{"compound": "TiTa2V3C3", "space_group": "#156", "system": "W_V (site 1 of 3), substituted fraction x = 1/12", "method": "HSE06", "substitution energy [eV]": 0.36}
{"compound": "Tl2ZnSiTe4(100) surface", "space_group": "#121", "system": "12.5-Å-thick slab", "method": "PBEsol", "electron affinity [eV]": 4.63}
{"compound": "Zr6TiBi2", "space_group": "P31m", "system": "neutral Zr-on-Bi antisite, 27-atom cell, from the pure elements", "method": "r2SCAN", "formation energy [eV]": 2.58}
{"compound": "BaCuPS4", "space_group": "I-4", "system": "(100) surface, 10.1 Å film", "method": "HSE06", "ionization potential [eV]": 5.78}
{"compound": "Pd2AuZn", "space_group": "Fm-3m", "system": "(110) surface, 8.8 Å film", "method": "WC", "work function [eV]": 4.98}
{"compound": "SnZnS2", "system": "In_Zn in a sheet, substituted fraction x = 1/8", "method": "PBEsol", "remark": "doubtful", "ionization potential [eV]": 4.94}
{"compound": "TlCuZrSe3", "space_group": "#63", "system": "Zr_i^×, 36-atom host supercell, chemical potentials taken from the elemental phases", "method": "PET-OMat-S (machine-learned potential)", "formation energy [eV]": 0.81}
{"compound": "Mn11Si5", "space_group": "#221", "system": "Si_Mn^× (next to 3 Mn and 5 Si), Si-rich environment, 32 atoms per supercell", "method": "AM05", "remark": "doubtful: it includes the strain energy of another functional's geometry", "formation energy [eV]": 0.34}
{"compound": "fergusonite lanthanum niobate", "space_group": "#15", "system": "Sr_La, substituted fraction x = 1/4", "method": "PET-OMat-S+D3(BJ) (machine-learned potential)", "substitution energy [eV]": 3.71}
{"compound": "Ga4Se3S", "space_group": "C2/m", "system": "sheet, 3 layers", "method": "r²SCAN+D3(BJ)", "cleavage energy [J/m²]": 0.28}
{"compound": "ScIn3GaN5(100) surface", "space_group": "#44", "system": "6.9-Å-thick slab", "method": "HISS", "remark": "doubtful: the cells may differ in a second way, such as a distortion that only some of them made, so their differences needn't come from the stated change", "calculated smallest direct gap [eV]": 2.094}
{"compound": "TiNb3C2P2(11-20) surface", "space_group": "#156", "system": "8.1-Å-thick slab", "method": "MACE-MPA-0 (machine-learned potential)", "surface energy [J/m²]": 2.15}